Simulation summary

Calculations on a surface Ni atom (bonded to 4 Si, and to 2 C of the adsorbate; 0.2 Å above the adsorbate-free surface's top heavy atom) beside intact adsorbed acetylacetone (enol) on bare (010) surface of NiSi (space group Pnma, b < a and b < c) (coverage = 0.89/nm2) with RPBE ΔSCF on r²SCAN+rVV10 geometries (remark: its lab check passed, but had no case like this; the thin slab distorts; the surface is metastable, as it has a lower form; its calibration, in a metal, may not carry over) yield a core-level Ni 2p3/2 binding energy (from the Fermi level, calibrated to one measured line) of 852.99 eV. Calculations on a surface Ni atom (bonded to 6 Al and 4 Ni, and to O of the adsorbate; 0.2 Å below the adsorbate-free surface's top heavy atom) beside reacted O3 (split into 3 × O (on Al and Ni)) on bare NiAl(110) (coverage 1.08 per nm²) with RPBE ΔSCF on r²SCAN+rVV10 geometries (remark: its lab check passed, but had no case like this; other products may be lower) yield a core-level Ni 2p3/2 binding energy (from the Fermi level, calibrated to one measured line) of 852.53 eV and a core-level Ni 2p3/2 binding-energy shift (relative to the substrate's own line) of -0.35 eV.